First-principles data

* holmium thiophosphate (I4_1/acd, no. 142): DFT (r2SCAN) (remark: without LO-TO splitting) highest zone-center phonon frequency 604 cm⁻¹
* MgAs2Te4 (R-3m, no. 166): r²SCAN+rVV10 (remark: without LO-TO splitting) highest zone-center phonon frequency 239 cm⁻¹
* InRhY (P-62m, no. 189): DFT (r2SCAN) (remark: has imaginary modes; without LO-TO splitting) highest zone-center phonon frequency 184 cm⁻¹
* CaBiO3 (R3): DFT (r2SCAN) (remark: without LO-TO splitting) highest zone-center phonon frequency 590 cm⁻¹
* Bi2PtFeHf2 (I-42d, no. 122): DFT (r2SCAN) (remark: without LO-TO splitting) highest zone-center phonon frequency 249 cm⁻¹
* NiCa2N2 (I4/mmm, no. 139): DFT (r2SCAN) (remark: without LO-TO splitting) highest zone-center phonon frequency 761 cm⁻¹
* tetragonal rubidium hexaiodotellurate (P4/mnc, no. 128): r²SCAN+rVV10 (remark: has imaginary modes; without LO-TO splitting) highest zone-center phonon frequency 158 cm⁻¹
* Pd4Zr2HfSb4 (I-42m, no. 121): DFT (r2SCAN) (remark: without LO-TO splitting) highest zone-center phonon frequency 219 cm⁻¹